Crystal	Symmetry	Functional	Result
Cr23C6-type Fe23B6	Fm-3m	r2SCAN	stiffness matrix element C11 296 GPa; stiffness matrix element C12 138 GPa; stiffness matrix element C44 99.8 GPa
ordered Ba0.75Sr0.25O	#65	r2SCAN	stiffness matrix element C44 38.0 GPa; stiffness matrix element C55 45.7 GPa; stiffness matrix element C66 38.5 GPa
Ag3Zn3Ga2	#12	r2SCAN	stiffness matrix element C11 156 GPa; stiffness matrix element C12 69.7 GPa; stiffness matrix element C13 55.2 GPa; stiffness matrix element C22 78.9 GPa; stiffness matrix element C23 88.8 GPa; stiffness matrix element C33 138 GPa
ordered La3GeTe0.5Se1.5	#12	r2SCAN+rVV10	stiffness matrix element C46 -10.2 GPa
ordered NaInSe0.5S1.5	#5	r2SCAN+rVV10	stiffness matrix element C11 43.2 GPa; stiffness matrix element C12 28.3 GPa; stiffness matrix element C13 22.7 GPa; stiffness matrix element C22 62.9 GPa; stiffness matrix element C23 28.9 GPa; stiffness matrix element C33 58.4 GPa
BaPdPtGa2	#129	r2SCAN	stiffness matrix element C11 118 GPa; stiffness matrix element C12 66.9 GPa; stiffness matrix element C13 74.3 GPa; stiffness matrix element C33 106 GPa; stiffness matrix element C44 31.1 GPa; stiffness matrix element C66 5.3 GPa
GdIrIn	P-62m	r2SCAN	stiffness matrix element C11 164 GPa; stiffness matrix element C12 98.0 GPa; stiffness matrix element C13 96.2 GPa; stiffness matrix element C33 144 GPa; stiffness matrix element C44 48.5 GPa
CaNi2Al2	#129	r2SCAN	stiffness matrix element C11 140 GPa; stiffness matrix element C12 53.6 GPa; stiffness matrix element C13 83.2 GPa; stiffness matrix element C33 111 GPa; stiffness matrix element C44 29.7 GPa; stiffness matrix element C66 21.7 GPa